Computed values

Within PET-MAD (a learned potential), O2 on Os_ML/Co(0001) (ε = +8%, θ_O = 3/4 ML) is found to have a dissociation barrier of O2 of 0.00 eV and a dissociative ΔE_ads of O2 of -4.07 eV.
Within r²SCAN (VASP, relaxed, force limit: 0.01, spin orbit: False), the indium impurity occupying silicon site 1 in plane 4, surrounded by 4 Si, at an amorphous Ti0.33Si0.67 contact on silicon (sample 2) is found to have an E_seg relative to the bulk of -0.122 eV, a change in electron Schottky barrier height of 0.465 eV and a V_doped − V_undoped of 4.47 Å^3.
Within DFT (r2SCAN), a Σ3(111) grain boundary in Mo with its tight atom taken out is found to have a segregation energy per defect of -3.12 eV, a grain boundary energy (GBE) of 1.98 J m⁻², a grain boundary expansion of 0.307 Å and a specific resistance of 0.7794 fΩ m².
oxygen on Sc(0001) was studied in r²SCAN (VASP), where its adsorption energy ΔE_O at θ = 1/4 ML equals -6.76 eV, its ΔE_ads(O, 1/4 → 1/2 ML) equals -6.72 eV and its E_ads(O) from 1/2 to 1 ML equals -6.70 eV.
the Ru (10-15) GB with V_Ru (loose site) was studied in LDA (SIESTA, unrelaxed, minimal basis), where its specific resistance equals 0.5276 fΩ m².
a 2-fold supercell of the Σ5(210) iridium grain boundary with hydrogen and boron co-segregated to interstitial sites 1 and 2 respectively was studied in PET-MAD (a learned potential), where its segregation energy per defect equals -1.08 eV and its grain boundary expansion equals 0.603 Å.
Within r²SCAN (CP2K, on a learned potential's structure), the S-doped Mo Σ3(110) twist GB (dopant on the small-volume substitutional site) is found to have a specific resistance of 0.9661 fΩ m².
a Σ17(530) grain boundary in Co, second form, with S in hole 1 and B in hole 2 and P for its tight atom was studied in PET-OMATPES (a learned potential), where its segregation energy per defect equals -1.81 eV, its grain boundary energy (GBE) equals -0.931 J m⁻² and its grain boundary expansion equals 0.884 Å.
Within PET-MAD (a learned potential), the O–Si⁴⁺–O hop of B around site 14 (∠Si–O–Si = 120° and 162°) in a-SiO2 with one V_O is found to have a final-state energy relative to the initial state of the hop of -1.45 eV and an activation barrier E_a for the diffusion jump of 1.55 eV.
the amorphous Ti0.50(Si,Ge)0.50 contact to Si0.5Ge0.5 with C substituted for Ge at film site 24 (neighbours: 7 Ti, wide sample 6) was studied in HSE06 + spin-orbit coupling, where its E_seg relative to the bulk equals -0.568 eV and its change in electron Schottky barrier height equals -0.0733 eV.
Within BEEF-vdW (Quantum ESPRESSO), O2 on a one-atom-thick Au overlayer on Nb(110) (strained by +8%, no coadsorbates) is found to have a dissociation barrier of O2 of 0.40 eV, a dissociative ΔE_ads of O2 of -2.86 eV and a φ of the starting surface before O2 is added of 4.55 eV.
a single carbon atom migrating along the O–Si⁴⁺–O linkage around site 8 (Si–O–Si angles 129° and 153°) at the model A Si(110)–SiO2 interface subjected to +4.6% strain was studied in PET-MAD (a learned potential), where its final-state energy relative to the initial state of the hop equals -0.627 eV and its activation barrier E_a for the diffusion jump equals 1.67 eV.